* HfCuGe [Pnma, No. 62]: r2SCAN elastic constant C44 102 GPa, elastic constant C55 75.8 GPa, elastic constant C66 92.0 GPa
* PtB2S4O16 [P-1]: r2SCAN+rVV10 elastic constant C44 62.9 GPa, elastic constant C55 19.5 GPa, elastic constant C66 8.5 GPa, elastic constant C14 -2.6 GPa, elastic constant C15 -0.2 GPa, elastic constant C16 -2.4 GPa
* Ba3Au4Sb4 [C2/m, No. 12]: r2SCAN+rVV10 elastic constant C11 103 GPa, elastic constant C12 47.6 GPa, elastic constant C13 35.2 GPa, elastic constant C22 106 GPa, elastic constant C23 33.9 GPa, elastic constant C33 79.4 GPa
* TiTaGeC [P63mc, No. 186]: r2SCAN elastic constant C11 262 GPa, elastic constant C12 148 GPa, elastic constant C13 154 GPa, elastic constant C33 300 GPa, elastic constant C44 143 GPa